crystal; symmetry; case; theory; remark; ε(2+/0) − Ev [eV]; Ec − ε(2+/0) [eV]
ordered CdTe0.5Se0.5; P-4m2; vacant tellurium site; HSE06; further charges may be stable; 0.96; 0.40